Calculated properties

- ZrNi<sub>2</sub>Zn (space group P6<sub>3</sub>/mmc): r2SCAN Ni quadrupolar coupling constant C<sub>Q</sub> (absolute value) 14.1 MHz, highest-frequency Ni NQR line 7.07 MHz, V<sub>zz</sub>(Zn) 6.97 ×10²¹ V/m², asymmetry parameter η of the Zn EFG tensor 0.00, Zn quadrupolar coupling constant C<sub>Q</sub> (absolute value) 20.6 MHz, highest-frequency Zn NQR line 6.17 MHz